Computed values

| formula | symmetry | theory | remark | theoretical bandgap energy [eV] | experiment |
|---|---|---|---|---|---|
| CsVO2(OH)2 | Fdd2 | DFT (r2SCAN) | - | 4.1 | - |
| BaCa2FKSb2 | Cmcm | DFT (r2SCAN) | - | 1.5 | - |
| Ce2O6Th | P-3m1 | hybrid DFT (HSE06) | - | 3.5 | - |
| BCsN2Rb2 | P6_3/mmc | hybrid DFT (HSE06) | - | 2.3 | - |
| CoCuGa3 | P3m1 | DFT (PBE) | - | 0.0 | - |
| CaCu2S2 | P-3m1 | r2SCAN+rVV10 | - | 1.6 | - |
| GdNiAl4Ge2 | R-3m | DFT (r2SCAN) | - | 0.0 | - |
| BaO6SrTi2 | I4mm | hybrid DFT (HSE06) | - | 3.3 | Ba0.5Sr0.5TiO3 (alloy, Pm-3m): optical gap = 3.96 eV (film) |
| Er4VHO3(C2O4)2(HPO3)3·8H2O | P1 | hybrid DFT (HSE06) | 4f levels left out | 5.0 | - |
| NbPbS2 | P6_3/mmc | DFT (r2SCAN) | - | 0.0 | - |
| CaUO4 | R-3m | hybrid DFT (HSE06) | - | 3.8 | - |
| Cl2I2Rb2Yb | I4/mmm | r2SCAN+rVV10 | - | 1.0 | - |